Calculated properties

At the HSE12s level, Se substituting for Te (site 2 of 6) in a sheet of Bi5SbS3Te6 (1 in 12) (remark: doubtful) shows a CBM depth below vacuum of 4.38 eV.

At the HSE06 level, a HfLi<sub>2</sub>K<sub>2</sub>Se<sub>4</sub>(010) slab (#12) (4.0 Å slab) shows a CBM depth below vacuum of 1.85 eV.

At the HSE06 level, a ZnPb<sub>3</sub>STe<sub>3</sub>(010) slab (#38) (11.8 Å slab) shows a CBM depth below vacuum of 3.55 eV.

According to r2SCAN+D3(BJ), the (110) surface of CsKAgSb (Ama2) (10.2 Å film) has a CBM depth below vacuum of 1.23 eV.

At the PBEsol+SOC level, an Ag<sub>2</sub>BaSiSe<sub>2</sub>Te<sub>2</sub>(110) slab (#42) (7.3 Å slab) shows a CBM depth below vacuum of 3.59 eV.

At the HSE06 level, the (10-10) surface of LiTl2TiCl6 (R-3) (6.0 Å film) shows a CBM depth below vacuum of 3.44 eV.

At the PBEsol+D3 level, a sheet of GaInSeTe (#156) (3L) (remark: doubtful: the smearing may have much effect on the result) shows a CBM depth below vacuum of 5.30 eV.

At the PBEsol level, a PtSrTeO<sub>6</sub>(11-20) slab (#149) (5.2 Å slab) shows a CBM depth below vacuum of 6.17 eV.

According to r2SCAN+SOC, a Bi<sub>2</sub>CaF<sub>8</sub>(100) slab (#139) (8.4 Å slab) has a CBM depth below vacuum of 3.95 eV.

According to r²SCAN, a NiSrH<sub>6</sub>(11-20) slab (#166) (4.7 Å slab) has a CBM depth below vacuum of 2.82 eV.

At the LAK level, a sheet of GeO (#29) (2L) shows a CBM depth below vacuum of 2.75 eV.

At the BEEF-vdW level, a CdNaRbO<sub>2</sub>(001) slab (#15) (9.6 Å slab) shows a CBM depth below vacuum of 2.46 eV.

At the PBEsol+D3(BJ) level, a sheet of Al<sub>2</sub>GaTe<sub>3</sub> (#12) (2L) shows a CBM depth below vacuum of 3.48 eV.

According to PBEsol, a MoZrO<sub>4</sub>(110) slab (#141) (8.8 Å slab) has a CBM depth below vacuum of 3.27 eV.

According to HISS, a MgC<sub>2</sub>(110) slab (#136) (13.9 Å slab) has a CBM depth below vacuum of 3.54 eV.

According to PBEsol, a ZrCaO<sub>3</sub>(11-20) slab (#161) (5.6 Å slab) has a CBM depth below vacuum of 2.14 eV.

According to r2SCAN+SOC, a Bi<sub>2</sub>Zn<sub>2</sub>Ba(10-11) slab (#164) (3.6 Å slab) has a CBM depth below vacuum of 3.53 eV.

At the LDA level, the (010) surface of YWN3 (Pmc21) (11.8 Å film) shows a CBM depth below vacuum of 3.99 eV.

According to r²SCAN, a Ga<sub>3</sub>PAs<sub>2</sub>(100) slab (#5) (11.8 Å slab) has a CBM depth below vacuum of 4.04 eV.

At the HISS+SOC level, a SnCaO<sub>3</sub>(100) slab (#62) (8.5 Å slab) shows a CBM depth below vacuum of 3.91 eV.

At the PBEsol level, a (100) film of MgZn3O4 (about 11 Å thick, with Cd for the outermost Zn) shows a CBM depth below vacuum of 3.22 eV.

According to rev-vdW-DF2, the (010) surface of Sc4S5Se (C2/m) (3.7 Å film) has a CBM depth below vacuum of 4.65 eV.

At the r2SCAN+D3(BJ)-ATM level, a delafossite CuScO<sub>2</sub>(11-20) slab (#166) (4.8 Å slab) shows a CBM depth below vacuum of 1.75 eV.

At the HSE06 level, a (001) film of BiF<sub>2</sub>Cl (around 14 Å in thickness, indices relative to the ordered structure's axes, outermost F exchanged for Br) shows a CBM depth below vacuum of 4.36 eV.